Calculated properties

DFT (r2SCAN) gives a Sc-on-Ru substitution in CsCl-type RuSi (1 out of 16) an a-axis length of 2.937 Å, a mean distance between the dopant and its 8 nearest neighbours of 2.647 Å and a lattice volume change on a per-atom basis of 2.366 %.